CsBaTa$_3$Ru$_8$In$_2$Sn$_5$ in Pmm2, #25 was studied in r2SCAN+rVV10, where its volume equals 22.9 Å³ per atom. the NaBi$_2$(001) surface in P4/nmm, #129 was studied in r2SCAN+rVV10, where its work function equals 2.64 eV. KSrSiTe3 in C2/m was studied in derived from HSE06, and from the study of doping limits (r2SCAN, against HSE06's band edges), where its span between the two doping limits equals 0.73 eV. Within r2SCAN, cubic BaGa3Ru in Pm-3m is found to have a formation energy of -0.53 eV per atom.